Calculated properties

Calculations on KTlBiF<sub>6</sub> [Pmmm, no. 47] with derived from G0W0@HSE06 yield an E<sub>g</sub>(G0W0) − E<sub>g</sub>(HSE06) of 2.09 eV.